DFT results

tetragonal GaInN₂ (110) surface (space group I4̄2d, tetragonal)
functional: r2SCAN
surface energy γ: 1.72 J m-2

Cu6I5Br (space group Cm), (010) surface
functional: r2SCAN+rVV10
remark: perhaps lowered by a distortion
surface energy γ: 0.24 J m-2

tetragonal Sn₂Co₂Th (110) surface (space group P4/nmm, tetragonal)
functional: r2SCAN
surface energy γ: 1.29 J m-2

orthorhombic OsGd₃ (021) surface (space group Pnma, orthorhombic)
functional: r2SCAN
surface energy γ: 1.06 J m-2

orthorhombic LaSiAs₃ (110) surface (space group Pna2₁, orthorhombic)
functional: r2SCAN
surface energy γ: 0.57 J m-2

orthorhombic GaNi₂Lu₆ (110) surface (space group Immm, orthorhombic), spin-unpolarized
functional: r2SCAN
surface energy γ: 1.34 J m-2

cubic ZrCa₆O₈ (111) surface (space group Fm3̄m, cubic)
functional: r2SCAN
surface energy γ: 1.58 J m-2

hexagonal Ta₂ZrB₆ (101̄3) surface (space group P6/mmm, hexagonal)
functional: r2SCAN
surface energy γ: 2.03 J m-2

orthorhombic CoMo₃B₃ (130) surface (space group Cmcm, orthorhombic), spin-unpolarized
functional: r2SCAN
surface energy γ: 3.12 J m-2

trigonal InBiTe (0001) surface (space group P3m1, trigonal)
functional: r2SCAN+rVV10
surface energy γ: 0.15 J m-2

cubic ZnMg₃S₄ (211) surface (space group P4̄3m, cubic)
functional: r2SCAN
surface energy γ: 0.89 J m-2

trigonal Zr₅K₄O₁₂ (101̄2) surface (space group P3̄m1, trigonal)
functional: r2SCAN
surface energy γ: 1.01 J m-2

Zr3V3C (space group Fd-3m), (110) surface
functional: r2SCAN
surface energy γ: 2.00 J m-2

orthorhombic W₂B₃ (013) surface (space group Imm2, orthorhombic)
functional: r2SCAN
surface energy γ: 2.39 J m-2

antiperovskite ZnCo₃N (310) surface
functional: r2SCAN
surface energy γ: 1.91 J m-2

Hf3Zr2Ni2 (space group C2/m), (201) surface, no spin
functional: r2SCAN
surface energy γ: 1.96 J m-2